Calculated properties

Compound; Symmetry; System; Functional; Result
lanthanum copper telluride (LaCuTe); P-6m2, #187; -; DFT-HSE06; lowest optical phonon frequency at Γ (imaginary shown as negative) -62.98 cm^-1
gallium aluminum arsenide (GaAl2As3); I-4m2, #119; (110) in-plane biaxial strain of -1.2%; DFT-r2SCAN; "lowest optical phonon frequency at Γ (imaginary shown as negative) 87.10 cm^-1; direction-averaged lattice contribution to the thermal conductivity at 300 K 46.16 W m⁻¹ K⁻¹; lattice contribution to the thermal conductivity normal to the c axis at 300 K 50.49 W m⁻¹ K⁻¹; average κ_L at 300 K (isotopically pure) 46.79 W m⁻¹ K⁻¹"
ScTa5 intermetallic; Cmmm, #65; -; DFT-PBEsol; lowest optical phonon frequency at Γ (imaginary shown as negative) 72.03 cm^-1
LuBrI2; P21/m, #11; (010) in-plane biaxial strain of -1.5%; HSE06+D3(BJ); lowest optical phonon frequency at Γ (imaginary shown as negative) 42.63 cm^-1
Ti2PtPdGa2; P-6m2; at 4 GPa; DFT-PBEsol; lowest optical phonon frequency at Γ (imaginary shown as negative) 78.70 cm^-1
CaLaAsTe; R3m; on the lattice of CaLaAsSe; DFT-PBEsol; lowest optical phonon frequency at Γ (imaginary shown as negative) 112.3 cm^-1
NiAs-type AlAs; -; +2.4% biaxial strain in (0001), no Poisson relaxation; optB88-vdW; lowest optical phonon frequency at Γ (imaginary shown as negative) 81.19 cm^-1
SiGe; R-3m, #166; (11-20) in-plane biaxial strain of +1%; PET-OMat-S (machine-learned potential); lowest optical phonon frequency at Γ (imaginary shown as negative) 54.24 cm^-1